Computed values

Compound & Case & Method & Remark & Reaction energy of ligand uptake [eV] \\
\hline
bare (10-10) face of hexagonal wurtzite ZnO & reaction Zn* + Hacac(g) → Zn(acac)* + H* (on O) at a top Zn atom (originally bonded to 3 O), 1.34 nm² slab cell & ωB97M-V//r2SCAN+rVV10 & not checked against measurements & -2.51 \\
(01-12) facet of InF$_3$ & reaction In* + F* + Ga(NMe2)3(g) → In(NMe2)* + GaF(NMe2)2(g) at a top In atom (originally bonded to 6 F), 1.17 nm² slab cell & RPBE//r2SCAN+rVV10 & not checked against measurements & -0.10 \\
a-HfO$_2$ surface, no adsorbates & reaction Hf(HCOO)2* + HCOOH(g) → Hf(HCOO)3* + H* (on O) at a top Hf atom (originally bonded to 5 O), 1.19 nm² slab cell & r2SCAN+rVV10 & not checked against measurements; a state may be metastable; one patch of a glass that a learned potential made & -0.93 \\
m-HfO$_2$(-111) fluorinated to 18.3 F per nm² & reaction Hf(C2H5)* + F* + C2H6(g) → Hf(C2H5)2* + HF(g) at a top Hf atom (originally bonded to already come out onto the surface, 6.3 Å from its site, and has 6 F), for a reconstructed variant of the surface, lateral cell area 1.31 nm² & HSE06-D3(BJ)//r2SCAN+rVV10 & not checked against measurements; the surface has many rebuilt forms, and lower ones may exist; the surface is metastable, as it has a lower form & 2.35 \\
(100) facet of HfF$_4$ & reaction HfH3* + F* + SiH4(g) → HfH4* + SiH3F(g) at a top Hf atom (originally bonded to 6 F), 1.52 nm² slab cell & HSE06-D3(BJ)//r2SCAN+rVV10 & not checked against measurements & 0.90 \\
fluorinated α-Al2O3(0001), with 10.2 F per nm² & reaction Al(C2H5)2* + F* + C2H6(g) → Al(C2H5)3* + HF(g) at a top Al atom (originally bonded to 3 F and 3 O), in a rebuilt form of the surface, 1.37 nm² cell & ωB97M-V//r2SCAN+rVV10 & not checked against measurements; a state may be metastable; the starting site has a lower form; the surface has many rebuilt forms, and lower ones may exist & 2.40 \\
(10-14) facet of NiCl$_2$ & reaction Ni(OCH3)* + Cl* + CH3OH(g) → Ni(OCH3)2* + HCl(g) at a top Ni atom (originally bonded to 5 Cl), 1.44 nm² slab cell & RPBE//r2SCAN+rVV10 & not checked against measurements & 0.74 \\
α-AlF$_3$(01-12) at the pentacoordinated surface site & reaction Al* + F* + H(Me2amd)(g) → Al(Me2amd)* + HF(g) (Me2amd = N,N'-dimethylacetamidinate) at a top Al atom (originally bonded to 5 F), 1.92 nm² slab cell & RPBE//r2SCAN+rVV10 & not checked against measurements & 0.17 \\
fluorinated β-Ga2O3(010), with 11.6 F per nm² & reaction Ga* + F* + SiI4(g) → GaI* + SiFI3(g) at a top Ga atom (originally bonded to 3 F and 2 O), 1.37 nm² cell & rev-vdW-DF2//r2SCAN+rVV10 & not checked against measurements; the surface is metastable, as it has a lower form & -1.25 \\
F-covered bixbyite In$_2$O$_3$(111) with 3.4 F atoms per nm² & reaction In* + F* + HBr(g) → InBr* + HF(g) at a top In atom (originally bonded to 3 O and 3 F), 1.78 nm² slab cell & r2SCAN+rVV10 & not checked against measurements & -0.57 \\
ZnF$_2$(110) with an extra ZnF$_2$ formula unit & reaction Zn(hfac)* + F* + Hhfac(g) → Zn(hfac)2* + HF(g) at the added Zn atom (originally bonded to 5 F), 1.65 nm² slab cell & r2SCAN+rVV10 & not checked against measurements & -0.57 \\
(10-14) facet of MgCl$_2$ & reaction Mg* + PEt3(g) → Mg(PEt3)* at a top Mg atom (originally bonded to 5 Cl), 1.56 nm² slab cell & ωB97M-V//r2SCAN+rVV10 & not checked against measurements & -1.34 \\